First-principles data

Formula  Space group  System  Theory  Remark  ΔE vs. HCP [meV atom⁻¹]
copper  Fd-3m, No. 227  -  PET-MAD-S 1.6 (machine-learned potential)  -  156.9
bcc cobalt metal  -  -  DFT (PBEsol)  doubtful: it includes the strain energy of another functional's geometry  139.8
4H-elemental silver  P63/mmc, No. 194  started as P63/mmc  DFT (PBE)  doubtful: it includes the strain energy of another functional's geometry  -2.19
platinum  -  -  PET-MAD-S 1.6 (machine-learned potential)  -  -54.89